First-principles data

| crystal | system | theory | remark | infrared intensity (per cell, field normal to the surface) [km/mol] |
|---|---|---|---|---|
| α-cristobalite SiO2(101) with 4.9 single silanols per nm² | band of the C-H stretch of CH bonded to two C and Hf (8 modes per cell) at the reacting site after the step O-H* + Hf(MeCp)2Me(OMe) → O-Hf(MeCp)2Me* + MeOH, 1.6 nm² cell | DFT-PBEsol | not checked against measurements; the product may have lower forms | 15 |
| β-Si3N4(0001) functionalized with NH2 at 6.0/nm² and NH at 6.0/nm² | band of the scissor of CH2 bonded to C and N (mixed with the antisymmetric deformation of CH3 bonded to N; antisymmetric deformation of CH3 bonded to C; one mode per cell) at the reacting site after the step N-Hf(NH2)(NEtMe)2* + NH3 → N-Hf(NH2)2(NEtMe)* + HNEtMe (earlier: Hf(NEtMe)4 binds at N-H and loses NEtMe as HNEtMe, then NH3 replaces the grafted group's NEtMe with NH2, releasing HNEtMe), 1.5 nm² surface cell | DFT-PBEsol | not checked against measurements; the product may have lower forms | 0.0 |